Simulation summary

[r2SCAN+U] rhombohedral Na2Fe3F8 (R-3m) (remark: the magnetic order is undecided): largest atomic magnetic moment = 3.50 Bohr magnetons, magnetization = 0.79 T, E(lowest non-FM order) − E(FM) = -0.1 meV per magnetic atom
[r2SCAN+rVV10] monoclinic Cs2FeSbSe4 (C2/m): largest atomic magnetic moment = 3.37 Bohr magnetons, magnetization = 0.00 T, E(lowest non-FM order) − E(FM) = -505 meV per magnetic atom
[DFT-PBE] orthorhombic dicalcium ferrite (Ima2): largest atomic magnetic moment = 3.46 Bohr magnetons, magnetization = 0.00 T, E(lowest non-FM order) − E(FM) = -246 meV per magnetic atom; vs observed: Ca2Fe2O5 (Pnma): ordered moment 4.5 μB (for Fe, 4.2 K)
[DFT-r2SCAN] rhombohedral MgMn3CoNi3 (R-3m): largest atomic magnetic moment = 3.55 Bohr magnetons, magnetization = 1.65 T, abs((N_↑ − N_↓)/(N_↑ + N_↓)) at EF = 99 %, E(lowest non-FM order) − E(FM) = 113 meV per magnetic atom
[DFT-r2SCAN] orthorhombic Li4PtN2 (Immm): largest atomic magnetic moment = 0.54 Bohr magnetons, magnetization = 0.00 T, E(lowest non-FM order) − E(FM) = -117 meV per magnetic atom
[DFT-r2SCAN] cubic Nb3Au (Pm-3n): largest atomic magnetic moment = 0.14 Bohr magnetons, magnetization = 0.11 T, abs((N_↑ − N_↓)/(N_↑ + N_↓)) at EF = 14 %, E(lowest non-FM order) − E(FM) = 2 meV per magnetic atom
[r2SCAN+U] Sr2Ni2O5 (Pbam): largest atomic magnetic moment = 1.18 Bohr magnetons, magnetization = 0.21 T, abs((N_↑ − N_↓)/(N_↑ + N_↓)) at EF = 99 %, E(lowest non-FM order) − E(FM) = 21 meV per magnetic atom
[r2SCAN+U] triclinic Na4FeOF4 (P-1): largest atomic magnetic moment = 3.32 Bohr magnetons, magnetization = 0.00 T, E(lowest non-FM order) − E(FM) = -31 meV per magnetic atom
[DFT-r2SCAN] hexagonal Hf2V3Zn (P6_3/mmc): largest atomic magnetic moment = 1.19 Bohr magnetons, magnetization = 0.06 T, abs((N_↑ − N_↓)/(N_↑ + N_↓)) at EF = 6 %, E(lowest non-FM order) − E(FM) = -10 meV per magnetic atom
[DFT-r2SCAN] monoclinic Co2ICl3 (C2): largest atomic magnetic moment = 2.43 Bohr magnetons, magnetization = 0.00 T, E(lowest non-FM order) − E(FM) = -35 meV per magnetic atom
[DFT-r2SCAN] Fe4CuAl8 (I4/mmm): largest atomic magnetic moment = 1.02 Bohr magnetons, magnetization = 0.00 T, abs((N_↑ − N_↓)/(N_↑ + N_↓)) at EF = 0.0 %, E(lowest non-FM order) − E(FM) = -21 meV per magnetic atom
[DFT-r2SCAN] hexagonal CsRuO3 (P-6m2): largest atomic magnetic moment = 1.05 Bohr magnetons, magnetization = 0.00 T, E(lowest non-FM order) − E(FM) = -148.6 meV per magnetic atom
[DFT-r2SCAN] tetragonal LiFePd2 (P4/mmm): largest atomic magnetic moment = 3.41 Bohr magnetons, magnetization = 0.00 T, abs((N_↑ − N_↓)/(N_↑ + N_↓)) at EF = 0.0 %, E(lowest non-FM order) − E(FM) = -60 meV per magnetic atom
[DFT-PBE] cubic Co3InC (Pm-3m): largest atomic magnetic moment = 0.31 Bohr magnetons, magnetization = 0.00 T, abs((N_↑ − N_↓)/(N_↑ + N_↓)) at EF = 0.0 %, E(lowest non-FM order) − E(FM) = -3 meV per magnetic atom
[r2SCAN+U] monoclinic NaAgCrF6 (C2/c): largest atomic magnetic moment = 2.13 Bohr magnetons, magnetization = 0.20 T, abs((N_↑ − N_↓)/(N_↑ + N_↓)) at EF = 100 %, E(lowest non-FM order) − E(FM) = 5 meV per magnetic atom
[DFT-r2SCAN] rhombohedral Ti2Cu4Zn (R-3m): largest atomic magnetic moment = 0.56 Bohr magnetons, magnetization = 0.00 T, abs((N_↑ − N_↓)/(N_↑ + N_↓)) at EF = 0.0 %, E(lowest non-FM order) − E(FM) = -14 meV per magnetic atom